Calculated properties

Compound; System; Method; Remark; Relative energy with respect to the ferroelectric Pca2_1 film [meV per formula unit]
tetragonal (P42/nmc) Hf0.5Zr0.5O2 with Sc on 12.5% of the cation sites and compensating vacancies on 3.12% of the O sites; clamped to the polar phase's (001) plane at 0% biaxial strain, in its own lowest orientation, one quasi-random Hf14Zr14Sc4O62 cell; DFT-PBEsol; "the same calculation in r2SCAN+rVV10 missed its lab check; the tetragonal cell has distorted in this method"; 11.2
tetragonal (P42/nmc) ZrO2 doped with 12.5 at.% Ti (cation basis); clamped to the polar phase's (111) plane at 0% biaxial strain, in its own lowest orientation, one quasi-random Zr28Ti4O64 cell; DFT (LDA); the same calculation in r2SCAN+rVV10 missed its lab check; 8.9
O-deficient orthorhombic Pca2_1 ZrO2 with uncompensated vacancies on 3.12% of the O sites; clamped to the polar phase's (111) plane at +2% biaxial strain, in its own lowest orientation, Zr32O62 cell; DFT-PBEsol; not checked against measurements; 0.0
tetragonal (P42/nmc) Hf0.5Zr0.5O2 with Gd on 12.5% of the cation sites and compensating vacancies on 3.12% of the O sites; clamped to the polar phase's (111) plane at 0% biaxial strain, in its own lowest orientation, one quasi-random Hf14Zr14Gd4O62 cell; HSE06 on r²SCAN+rVV10 geometries; "the same calculation in r2SCAN+rVV10 missed its lab check; the tetragonal cell is distorted, and is tetragonal only on average; nearer to cubic than to tetragonal"; -16.4
ZrO2 in the polar orthorhombic Pca2_1 phase; clamped to the polar phase's (011) plane at +2% biaxial strain, in its own lowest orientation; r²SCAN+rVV10; not checked against measurements; 0.0
Hf0.5Zr0.5O2 in the polar orthorhombic Pca2_1 phase; clamped to the polar phase's (011) plane at -2% biaxial strain, in its own lowest orientation, one quasi-random Hf16Zr16O64 cell; HSE06 on r²SCAN+rVV10 geometries; not checked against measurements; 0.0
strontium-doped HfO2 in the polar Pca2_1 phase, Sr on 6.25% of cation sites with compensating V_O on 3.12% of O sites; clamped to the polar phase's (111) plane at +2% biaxial strain, in its own lowest orientation, one quasi-random Hf30Sr2O62 cell; DFT-r2SCAN; "not checked against measurements; the polar phase is strongly distorted; the best-oriented polar phase is strongly distorted"; 0.0
tetragonal (P42/nmc) HfO2 with Mg on 6.25% of the cation sites and compensating vacancies on 3.12% of the O sites; clamped to the polar phase's (111) plane at -2% biaxial strain, in its own lowest orientation, one quasi-random Hf30Mg2O62 cell; r²SCAN+rVV10; "this method missed its lab check; the tetragonal cell is distorted, and is tetragonal only on average"; 1.7